At the GGA-PBEsol level, tetragonal Ti$_{3}$OsIr (I4mm) shows an incompressibility of 220 GPa.
At the r²SCAN level, V5Mn4C2 (I4/mmm) shows a cell volume per atom of 12 Å^3/atom.
At the r²SCAN level, monoclinic NaAgFe$_{2}$S$_{4}$ (Pc) shows a max. atomic moment of 3.43 μ_B and an energy of the lowest non-ferromagnetic order relative to the ferromagnetic state of -513 meV per magnetic atom.
According to r²SCAN, the hexagonal Ti$_{3}$Mn$_{3}$Ge$_{2}$Si (10$\bar{1}$1) surface (P$\bar{6}$2m) has a surface energy per unit area of 2.1 J/m^2.
According to r²SCAN, triclinic V$_{3}$W$_{5}$Cu$_{2}$ (P$\bar{1}$) (remark: the magnetic order is undecided) has a net magnetization of 0.0 μB per atom.
According to PET-OMat, harmonic, on a structure that the potential relaxed and DFT didn't, monoclinic SrMnGa$_{2}$O$_{6}$ (C2/c) has a lowest zone-center optical phonon frequency (MLIP, imaginary shown as negative) of 63 cm^-1, a highest Γ-point phonon frequency without LO-TO splitting (machine-learning potential) of 762 cm^-1, a lowest phonon frequency at cell-doubling wavevectors from a machine-learning potential (negative if imaginary) of 35 cm^-1, a frequency of the most unstable phonon mode with a machine-learned interatomic potential (negative, or 0 if all modes are stable) of 0 cm^-1, a maximum phonon frequency (machine-learning potential) of 765 cm^-1 and a first moment of the normalised phonon DOS from a machine-learned potential of 349 cm^-1.
According to r²SCAN, orthorhombic V$_{2}$Fe$_{4}$Si$_{5}$ (Ibam) has an incompressibility of 179 GPa.
At the r²SCAN level, the cubic Na$_{7}$NbO$_{6}$ (201) surface (P2$_{1}$3) (remark: perhaps lowered by a distortion) shows a surface energy per unit area of 0.6 J/m^2.
According to r²SCAN, the tetragonal LiHgO (100) surface (I4/mmm) has a surface energy per unit area of 0.3 J/m^2.
At the r²SCAN+rVV10 level, triclinic GaC$_{3}$N$_{5}$ (P1) shows a formation enthalpy of -0.1 eV atom⁻¹.
At the HSE06 level, trigonal AlTiTaO$_{6}$ (P321) shows a calculated E$_{g}$ (direct) of 4.69 eV, a calculated energy gap including spin-orbit interaction of 4.65 eV, a density ρ of 6.47 g cm⁻³ and a decomposition energy ΔE$_{d}$ (compound minus competing phases) of 17 meV per atom.
At the r²SCAN+rVV10 level, monoclinic BiGa$_{3}$O$_{6}$ (C2/m) shows a formation enthalpy of -1.9 eV atom⁻¹.
At the r²SCAN level, monoclinic Fe$_{9}$Al$_{13}$Ge$_{2}$ (C2/m) shows a calculated energy gap of 0.0 eV.
At the r²SCAN level, trigonal NaAgSiF$_{6}$ (P321) shows a net magnetization of 0.0 μB per atom.
At the r²SCAN level, MoGa2Si (P4/mmm) shows a cell volume per atom of 15 Å^3/atom.
At the r²SCAN+rVV10 level, tetragonal Th$_{3}$IrO$_{4}$H$_{4}$ (P4/mmm) shows a cell volume per atom of 12 Å^3/atom.
At the r²SCAN level, Ba2InF7 (P21/c) shows a calculated energy gap of 6.1 eV.
At the an optimally tuned hybrid (PBE-based, with a spin-orbit correction) level, tetragonal GaPO$_{4}$ (I4$_{1}$) shows a min. direct gap minus E$_{g}$ (optimally tuned hybrid DFT) of 0.31 eV.
According to r²SCAN+rVV10, monoclinic LaYMgO$_{4}$ (P2$_{1}$/c) has a density ρ of 5.63 g cm⁻³, a decomposition energy ΔE$_{d}$ (compound minus competing phases) of 56 meV per atom and an E$_{coh}$ per atom of 6.66 eV atom⁻¹.
At the r²SCAN+rVV10 level, orthorhombic Y$_{2}$IrSe$_{5}$ (Pbam) shows a net magnetization of 0.0 μB per atom.
At the HSE06 level, orthorhombic Fe$_{4}$OTe$_{5}$ (Pmc2$_{1}$) shows a calculated energy gap of 1.0 eV.
At the r²SCAN+rVV10 level, cubic MgAgBi (F$\bar{4}$3m) shows a cell volume per atom of 26 Å^3/atom.
According to HSEsol, BiRuO4 (C2/c) has a max. atomic moment of 1.45 μ_B and a μ$_{0M}$ of 0.00 T.
At the diffusion Monte Carlo on cohesion (with LDA's fixed nodes) level, cubic LiF (Fm$\bar{3}$m) shows an E$_{coh}$ (DMC) of 4.45 eV atom⁻¹. Experimentally, it has a cohesive energy of 4.45 eV per atom (from formation heats).
At the a learned potential, on a structure that the potential relaxed and DFT didn't level, orthorhombic BaAl$_{2}$P$_{2}$Te (Imm2) shows a volume after relaxation with a machine-learning interatomic potential instead of DFT of 25.52 Å^3/atom, an energy of formation ΔE$_{f}$ from a machine-learned interatomic potential at the geometry optimized with that potential rather than DFT of -0.985 eV atom⁻¹ and a MLIP energy above competing phases (MLIP-relaxed structure, no DFT relaxation) of 222 meV per atom.
At the r²SCAN+rVV10 level, monoclinic BiPd$_{2}$ZrS$_{6}$ (Pm) shows a formation enthalpy of -0.8 eV atom⁻¹.
At the HSE06 level, tetragonal K$_{4}$MnGa$_{3}$O$_{8}$(OH)$_{4}$ (P$\bar{4}$) shows a calculated E$_{g}$ (direct) of 1.96 eV and a calculated energy gap including spin-orbit interaction of 1.88 eV.
At the r²SCAN+rVV10 level, triclinic CuSnOF$_{7}$ (P$\bar{1}$) shows a max. atomic moment of 1.11 μ_B, a μ$_{0M}$ of 0.00 T and an energy of the lowest non-ferromagnetic order relative to the ferromagnetic state of -20 meV per magnetic atom.
According to r²SCAN, the (100) surface of Ge2SiO6 (P42/mnm) has a surface energy per unit area of 1.2 J/m^2.
At the r²SCAN+U level, rhombohedral NaFe$_{3}$Pd$_{2}$O$_{9}$ (R$\bar{3}$c) shows a density ρ of 5.52 g cm⁻³ and a decomposition energy ΔE$_{d}$ (compound minus competing phases) of 55 meV per atom.
At the r²SCAN level, orthorhombic PbMg$_{2}$O$_{4}$ (Imma) shows a shear modulus μ of 54 GPa and a Young's modulus (Y) of 143 GPa.
According to r²SCAN, monoclinic K$_{2}$CuMn$_{2}$HS$_{4}$ (C2/m) has a density ρ of 3.05 g cm⁻³ and an E$_{coh}$ per atom of 3.60 eV atom⁻¹.